DFT results

Compound  Symmetry  System  Functional  Remark  Result
calcium magnesium sulfide Ca2MgS3  P-3m1  (11-20) surface, slab thickness = 9.7 Å  r2SCAN+rVV10  -  ionization energy 4.7 eV
Ga4AlSb5  Cm  neutral Ga vacancy (site 2 of 4), 30-atom cell  LDA  -  computed ε(lowest unoccupied) − ε(highest occupied) 0.000 eV
ScYSe2O6F2  Pm  -  PBEsol  -  me* 2.36 m_e
magnesium cadmium selenide MgCd2Se3  P1  substitutional N on the Se site (site 1 of 6), on 1 of 12 sublattice sites  r²SCAN  -  substitution energy 3.8 eV
CsRbMg4Hg4As6  Fmmm  -  PET-MAD-S 1.6 (machine-learned potential)  -  vt (polycrystal) 1.689 km s⁻¹; Debye temperature derived from elastic moduli 186.2 K
yttrium indium selenide YInSe3  R3c  (11-20) surface, slab thickness = 14.1 Å  TASK  -  EA 4.4 eV
cesium nickel sulfide Cs2Ni3S4  Fmmm  (1 1 0) surface, slab thickness = 7.6 Å  HISS  -  maximum atom-resolved spin moment 0.816 Bohr magnetons
Y3Pd8Au intermetallic  Cm  substitutional Ag on the Pd site (site 4 of 4), on 1 of 24 sublattice sites  MVS  doubtful: the cells may differ in a second way, such as a distortion that only some of them made, so their differences needn't come from the stated change  near-Fermi-level density of states (DOS, window half-width ≈ 0.4 eV) 0.416 states/eV per atom